First-principles data

At the DFT-r2SCAN level, a Zn atom (bonded to 4 O at 1.85 to 2.07 Å) in amorphous InGaZnO4 (defect-free, quenched sample 4) (remark: such values missed their lab check; a learned potential made the glass) shows a quadrupole coupling C_Q of ⁶⁷Zn of -27.9 MHz and a field-gradient asymmetry η of 0.41.